Sr₂YAgSe₄ (P2/m, monoclinic), at 8 gigapascals | DFT (r2SCAN) | longest Y bond length in the first coordination shell 2.819 Å | ΔV/V -10.92 %
Y₂Fe₂CSi₂ (C2/m, monoclinic), at 1.5 gigapascals | DFT (r2SCAN) | longest Y bond length in the first coordination shell 2.556 Å | ΔV/V -1.110 %
YAlO₃ perovskite, at 3 gigapascals | DFT (r2SCAN) | longest Y bond length in the first coordination shell 2.570 Å | ΔV/V -1.388 %
Zn₂Y₂Cu₂As₃P (Cm, monoclinic), biaxially strained by -2% in the (001) plane | DFT (r2SCAN) | longest Y bond length in the first coordination shell 3.556 Å | lattice strain Δd/d0 of the (001) planes 2.155 %